Calculated properties

## gaseous ZnMe(hmds), name: (bis(trimethylsilyl)amido)(methyl)zinc
G0W0@ωB97X-D3(BJ)//ωB97X-D3(BJ) results
remark: not checked against measurements
binding energy of occupied level 20 (counted from the highest, with levels of like energy grouped): 21.9 eV
binding energy of occupied level 21 (counted from the highest, with levels of like energy grouped): 22.4 eV
binding energy of occupied level 22 (counted from the highest, with levels of like energy grouped): 22.8 eV
binding energy of occupied level 23 (counted from the highest, with levels of like energy grouped): 24.5 eV

## gaseous InCl2(NEtMe), name: dichloro(ethylmethylamido)indium
G0W0@ωB97X-D3(BJ)//ωB97X-D3(BJ) results
remark: not checked against measurements
binding energy of occupied level 20 (counted from the highest, with levels of like energy grouped): 25.5 eV
binding energy of occupied level 21 (counted from the highest, with levels of like energy grouped): 25.8 eV
binding energy of occupied level 22 (counted from the highest, with levels of like energy grouped): 25.9 eV
binding energy of occupied level 23 (counted from the highest, with levels of like energy grouped): 28.0 eV